Within DFT-r2SCAN, NiPd5Ag2 [P2/m] (on the lattice of Pd5PtAg2) is found to have a net magnetization of 0.3 μB per atom.

Within DFT-r2SCAN, Al4 As1 N1 P2 [P-4m2, #115] (remark: doubtful) is found to have a c-axis lattice thermal conductivity at 300 K of 16.28 W m-1 K-1.

Within r2SCAN+SOC, Au1 C1 Mo2 [R-3m, #166] is found to have a ΔEf of 0.0 eV atom⁻¹.

Within r2SCAN+D3(BJ), Re1 S4 W1 [P-6m2, #187] is found to have a ΔEf of -0.7 eV atom⁻¹.